First-principles data

According to scalar-relativistic CCSD(T), the manganese–iodine neutral-atom pair in isolation (lowest potential curve found, separated-atom asymptote set to zero) (remark: not checked against measurements; less sure, as one determinant describes the pair poorly) has a two-body interaction energy at 1.8 Å separation of 5.032 eV and a two-body interaction energy at 2 Å separation of 0.929 eV. At the scalar-relativistic r²SCAN level, the sodium–zinc neutral-atom pair in isolation (lowest potential curve found, separated-atom asymptote set to zero) (remark: not checked against measurements) shows a two-body interaction energy at 1.6 Å separation of 5.739 eV, a two-body interaction energy at 1.8 Å separation of 3.122 eV, a two-body interaction energy at 2 Å separation of 1.650 eV, a two-body interaction energy at 2.2 Å separation of 0.795 eV, a two-body interaction energy at 2.4 Å separation of 0.305 eV and a two-body interaction energy at 2.6 Å separation of 0.036 eV. At the scalar-relativistic MP2 level, the phosphorus–cadmium neutral-atom pair in isolation (lowest potential curve found, separated-atom asymptote set to zero) (remark: not checked against measurements) shows a two-body interaction energy at 0.25 Å separation of 7756.0 eV, a two-body interaction energy at 0.3 Å separation of 5158.7 eV, a two-body interaction energy at 0.35 Å separation of 3586.8 eV, a two-body interaction energy at 0.4 Å separation of 2516.7 eV, a two-body interaction energy at 0.45 Å separation of 1806.5 eV and a two-body interaction energy at 0.5 Å separation of 1331.8 eV. At the scalar-relativistic CCSD(T) level, an isolated pair of neutral Al and Y atoms (lowest electronic state found, relative to the separate atoms) (remark: not checked against measurements) shows a two-body interaction energy at 1.2 Å separation of 50.15 eV, a two-body interaction energy at 1.3 Å separation of 33.66 eV, a two-body interaction energy at 1.4 Å separation of 22.70 eV, a two-body interaction energy at 1.5 Å separation of 15.45 eV, a two-body interaction energy at 1.6 Å separation of 10.62 eV and a two-body interaction energy at 1.8 Å separation of 5.089 eV.